Calculated properties

When Ta4Co3Ru5Al4 (space group P-43m) is calculated with hybrid DFT (HSE06) (remark: doubtful: it includes the strain energy of another functional's geometry), the E_mix (ref. TaCo2Al and TaRu2Al, both Fm-3m) is 56.14 meV per atom.